Calculated properties

Hf2Se3S3 (Pm) / r²SCAN+rVV10 and r²SCAN / dimensionless Fröhlich coupling strength for electrons: 0.711 / electron polaron binding energy: 19 meV / electron polaron effective mass: 0.59 m₀ / hole Fröhlich coupling constant: 0.561 / hole polaron binding energy: 15 meV / hole-polaron mass m<sub>pol</sub>: 0.54 m₀
Bi<sub>2</sub>Sb<sub>2</sub>S<sub>3</sub> (R-3m, rhombohedral), conduction electrons / r²SCAN+SOC (remark: The undoped crystal's own electrons and holes change the coefficient by 10 μV/K or more up to 10¹⁸ per cm³ at 300 K, up to 10¹⁹ at 600 K and up to 10²⁰ at 900 K, and the second set's often at heavier doping and lower temperature too. Those values hang on the gap, and on giving electrons and holes the same relaxation time. r2SCAN usually makes a gap too narrow. HSE06 gives these bands a gap of 0.20 eV) / S at carrier concentration 1e+18 cm⁻³ and T = 600 K: -35 μV K⁻¹ / S at carrier concentration 1e+19 cm⁻³ and T = 600 K: -129 μV K⁻¹ / S at carrier concentration 1e+20 cm⁻³ and T = 600 K: -191 μV K⁻¹ / S at carrier concentration 1e+21 cm⁻³ and T = 600 K: -76 μV K⁻¹
KNaSnF<sub>6</sub> (Pna2<sub>1</sub>, orthorhombic) / r²SCAN (remark: signs depend on the cell's orientation) / d15 coefficient: 6.4 pC/N / d24 coefficient: -0.3 pC/N / d31 coefficient: 6.5 pC/N / d32 coefficient: -3.7 pC/N / d33 coefficient: 1.2 pC/N
silver sulfide (Ag<sub>2</sub>S) (Cmcm, orthorhombic), conduction electrons / HSE06+SOC / maximum power factor divided by relaxation time at 300 K with a Seebeck coefficient magnitude of at least 100 μV/K: 4.4 ×10¹⁰ W/(m K² s) / maximum power factor divided by relaxation time at 600 K with a Seebeck coefficient magnitude of at least 100 μV/K: 20 ×10¹⁰ W/(m K² s)
AgScTe<sub>2</sub> (R3m, rhombohedral) / r²SCAN and r²SCAN+rVV10 (remark: signs depend on the cell's orientation) / ionic Pockels tensor component r<sub>33</sub>^ion: -0.26 pm/V / ionic Pockels tensor component r<sub>22</sub>^ion: -0.40 pm/V / ionic Pockels tensor component r<sub>13</sub>^ion: -0.63 pm/V / ionic Pockels tensor component r<sub>51</sub>^ion: -0.53 pm/V
MgBe<sub>2</sub>N<sub>2</sub> (P-3m1, trigonal), conduction electrons / r²SCAN+SOC / S at carrier concentration 1e+18 cm⁻³ and T = 300 K: -578 μV K⁻¹ / S at carrier concentration 1e+19 cm⁻³ and T = 300 K: -380 μV K⁻¹ / S at carrier concentration 1e+20 cm⁻³ and T = 300 K: -187 μV K⁻¹ / S at carrier concentration 1e+21 cm⁻³ and T = 300 K: -46 μV K⁻¹
BiHP<sub>4</sub>O<sub>12</sub> (P-1, triclinic) / r²SCAN / highest polar longitudinal optical phonon frequency: 3340 cm⁻¹
Tb<sub>2</sub>Pd<sub>2</sub>Pb (P4/mbm, tetragonal) / r²SCAN / phonon contribution to the Helmholtz free energy (T = 50 K): 15 meV atom⁻¹ / phonon contribution to the Helmholtz free energy (T = 100 K): 7 meV atom⁻¹ / phonon contribution to the Helmholtz free energy (T = 200 K): -25 meV atom⁻¹ / phonon contribution to the Helmholtz free energy (T = 298 K): -69 meV atom⁻¹ / phonon contribution to the Helmholtz free energy (T = 600 K): -248 meV atom⁻¹ / phonon contribution to the Helmholtz free energy (T = 1000 K): -546 meV atom⁻¹
Ga<sub>4</sub>SnSe<sub>7</sub> (Pc, monoclinic) / r²SCAN+rVV10 and r²SCAN / position of the strongest infrared absorption band: 227 cm⁻¹ / infrared intensity I<sub>IR</sub> of the strongest IR-active phonon: 276 km/mol / summed IR intensity ΣI_IR: 2265 km/mol / highest polar longitudinal optical phonon frequency: 296 cm⁻¹
Sc(TeO<sub>3</sub>)F (Pnna, orthorhombic) / r²SCAN / average self-force constant of Sc: 259 N/m / average self-force constant of Te: 469 N/m / average self-force constant of O: 213 N/m / average self-force constant of F: 104 N/m
ScPdGe (P-62m, hexagonal) / r²SCAN / first moment of the normalized scandium partial phonon density of states: 194 cm⁻¹ / first moment of the normalized palladium partial phonon density of states: 117 cm⁻¹ / first moment of the normalized germanium partial phonon density of states: 175 cm⁻¹
Ag<sub>2</sub>HgSnSe<sub>2</sub>S<sub>2</sub> (Fmm2, orthorhombic) / r²SCAN+rVV10 / volume per atom: 25.9 Å^3/atom